Computed values

| compound | space group | functional | remark | result |
|---|---|---|---|---|
| AgFeNdSi₃ | P6̄m2 | PBE | - | degree of spin polarisation around E_F 71.36 %; largest local magnetic moment (spin contribution) 3.070 Bohr magnetons |
| RuCoGeSi | P2₁ | LDA | doubtful: the average over energy may be far from the value at the Fermi level itself, and can even change the other way | degree of spin polarisation around E_F -11.17 % |